Computed values

A neutral As-on-Ga antisite (4-fold site) in GaAlNAs in P3m1 (32-atom cell, from the pure elements) was studied in DFT (PBEsol) (remark: doubtful: it includes the strain energy of another functional's geometry), where its formation energy equals 1.17 eV.

A neutral Al monovacancy (V_Al) in GaAl2La3O9 in P-3m1, No. 164 (pure-element reservoirs, 45-atom supercell) was studied in DFT (PBE), where its formation energy equals 11.52 eV.

Within DFT (PBEsol), neutral antisite Ag on the In sublattice (Ag_In) in InAg3 in Cmmm, No. 65 (+0.5% biaxial (110) strain, 32-atom supercell, In-rich conditions) is found to have a formation energy of 0.17 eV.

Within DFT (PBE), a neutral Ga vacancy (next to 3 As and 1 Sb) in Ga3PAsSb in P3m1 (24-atom cell, from the pure elements) is found to have a formation energy of 2.32 eV.

Within PET-MAD-S 1.6 (machine-learned potential), neutral interstitial La (La_i) in Pd2LaAs2 in I4/mmm, No. 139 (pure-element reservoirs, 25-atom supercell) is found to have a formation energy of 2.41 eV.

Within DFT (r2SCAN), a neutral S-on-Pb antisite in PbSnS2 in Amm2 (24-atom cell, from the pure elements) is found to have a formation energy of 2.80 eV.

A neutral S monovacancy (v_S) (site 2 of 4) in VMo2WS8 in Imm2, No. 44 (pure-element reservoirs, 24-atom supercell) was studied in PBE+D3(BJ), where its formation energy equals 3.01 eV.

Within DFT-LDA, a neutral P vacancy in B6P in R-3m (28-atom cell, P-rich) (remark: doubtful: it includes the strain energy of another functional's geometry) is found to have a formation energy of 6.80 eV.

Neutral antisite Sn on the Cu sublattice (Sn_Cu) in Sn2CuCo in P-3m1, No. 164 (pure-element reservoirs, 36-atom supercell) was studied in PET-OMat-S (machine-learned potential), where its formation energy equals 0.70 eV.

A neutral Cd monovacancy (V_Cd) in ordered Mg0.5Cd0.5Te in P3m1, No. 156 (pure-element reservoirs, 36-atom supercell) was studied in BLYP (remark: doubtful: it includes the strain energy of another functional's geometry), where its formation energy equals 1.80 eV.

Neutral antisite Pt on the Si sublattice (Pt_Si) in PtHfSi in Pnma, No. 62 (pure-element reservoirs, 24-atom supercell) was studied in DFT (r2SCAN), where its formation energy equals 1.25 eV.

A neutral Ge monovacancy (V_Ge) in ordered Ge0.125Si0.875 in C2/m, No. 12 (supercell of 32 atoms, under germanium-rich conditions) was studied in DFT (PBEsol) (remark: doubtful: the cell, or its vacuum, may be too small for this result), where its formation energy equals 2.93 eV.